First-principles data

formula; symmetry; case; method; remark; surface energy [J/m²]
monoclinic Zr₂IrZn; P2₁/m, monoclinic; (100) face; r2SCAN; -; 1.62
orthorhombic Sc₃HfSi₈; Pmm2, orthorhombic; (101) face; r2SCAN; -; 1.50
monoclinic SrSiP₂; C2/c, monoclinic; (11-1) face; r2SCAN; may be polar; 0.76
Fe4CoSi; P4/mmm; (001) surface; r2SCAN; -; 2.26
tetragonal Zn₂SnSiAs₄; I-4, tetragonal; (102) face; r²SCAN+rVV10; -; 0.88
SrAuIn; Pnma; (210) surface; r2SCAN; -; 0.68
cubic ScRh₂Sb; Fm-3m, cubic; (211) face; r2SCAN; -; 1.17
monoclinic Li₅TaO₅; C2/m, monoclinic; (010) face; r2SCAN; -; 0.72
triclinic Ga₂GeO₅; P-1, triclinic; (011) face; r2SCAN; -; 1.11
orthorhombic LiNiSnO₄; Imma, orthorhombic; (110) face; r2SCAN; -; 0.99
cubic BaScO₃; Pm-3m, cubic; (100) face; r2SCAN; -; 0.92
orthorhombic Fe₅Ir; Cmmm, orthorhombic; (100) face; r2SCAN; -; 2.54
orthorhombic RaTi₂O₅; Pnma, orthorhombic; (011) face; r2SCAN; -; 0.78
tetragonal NdCu₂Ge₂; I4/mmm, tetragonal; (116) face; r2SCAN; -; 1.23
Ca3Bi2O; Pbam; (001) surface; r2SCAN; -; 0.60
triclinic Ni₈GeSi₇; P-1, triclinic; (01-1) face, no spin; r2SCAN; -; 1.84
Hg7Cd24AuTe32; P-42m; (001) surface; r²SCAN+rVV10; -; 0.46
orthorhombic Sm₂Cd₃Sn₃; Pmmm, orthorhombic; (111) face; r²SCAN+rVV10; -; 1.05
orthorhombic K₂GeAs₂; Ibam, orthorhombic; (100) face; r2SCAN; -; 0.29
orthorhombic CsHgSbSe₃; Cmc2₁, orthorhombic; (110) face; r2SCAN; -; 0.16
cubic Ba₃Rh₄Sn₄; I-43m, cubic; (100) face; r2SCAN; -; 0.97
tetragonal Tb₄SnSe₃; I4/mmm, tetragonal; (001) face; r²SCAN+rVV10; -; 0.80
rhombohedral Mg₃Pd₃Zn₂; R3m, rhombohedral; (10-11) face; r2SCAN; -; 1.08
Pr2InGe2; P4/mbm; (100) surface; r2SCAN; -; 0.86
tetragonal RbVN₂; I-42d, tetragonal; (101) face; r²SCAN+rVV10; -; 1.37
Al2BiP; I-42d; (211) surface; r2SCAN; -; 0.74
cubic MnSc₂O₄; Fd-3m, cubic; (311) face; r²SCAN+U; -; 1.52
triclinic Zn₈In₈SbP₇S₈; P1, triclinic; (2-14) face; r2SCAN; -; 0.50
orthorhombic Co₃Be₅; Cmmm, orthorhombic; (010) face, no spin; r2SCAN; -; 2.92
Sr2LaBiO6; P21/c; (001) surface; r²SCAN+rVV10; -; 1.14
tetragonal Co₆Zn₂CN; P4/mmm, tetragonal; (112) face; r2SCAN; -; 1.98
InAsSe; P21/m; (100) surface; r²SCAN+rVV10; -; 0.21